{"compound": "reaction Ru(CH2CHCHCH2)(PhEt)* + O* → Ru(PhEt)* + CH2CHCHCH2O* on Ru(10-15) precovered with 5.9 O per nm²", "system": "1.69 nm² cell, PhEt: ethylbenzene", "method": "RPBE//rev-vdW-DF2", "remark": "the layer rearranges into a higher form than its reference, and a lower one may exist; the search may have missed a lower arrangement of the layer; only an estimate, as no saddle converged; the clean surface's cell may differ in width; the clean surface's value is doubtful", "ΔΔE_TS (covered − clean, each vs. gas phase) [eV]": 1.87}